DFT results

1. a-InGaZnO4 model prepared by cooling at 3 K/ps, O atom (bonded to 1 In and 2 Ga; 2.63 Å from the defect) at an O vacancy holding two H (charge 0; as two H on metals; the missing O was bonded to 2 In and 1 Ga; nearest metals Ga at 1.9 Å, In at 2.0 Å, In at 2.5 Å, Zn at 3.1 Å and Ga at 3.4 Å): LAK on r²SCAN geometries (remark: such values missed their lab check; a learned potential made the glass) C_Q(¹⁷O) 5.07 MHz
2. amorphous indium gallium zinc oxide with an atomic ratio of In:Ga:Zn = 2:1:1, O atom (bonded to 1 In, 1 Ga and 2 Zn; 2.62 Å from the defect) at interstitial H (charge -1; as H on metal; nearest metals In at 1.8 Å, Ga at 2.4 Å, In at 2.6 Å, In at 3.2 Å and Zn at 3.4 Å): r2SCAN (remark: such values missed their lab check; a learned potential made the glass; usually not the lowest form at this charge; includes a lasting rearrangement of the glass; the sign means little, as η is near 1) C_Q(¹⁷O) -2.58 MHz, EFG asymmetry parameter η 0.91
3. glassy Ga2O3, O atom (bonded to 3 Ga; 2.71 Å from the defect) at an O vacancy holding two H (charge 0; as two H on metals; the missing O was bonded to 3 Ga; nearest metals Ga at 1.6 Å, Ga at 1.8 Å, Ga at 2.7 Å, Ga at 2.8 Å and Ga at 3.4 Å): r2SCAN (remark: such values missed their lab check; a learned potential made the glass) C_Q(¹⁷O) 5.07 MHz, EFG asymmetry parameter η 0.17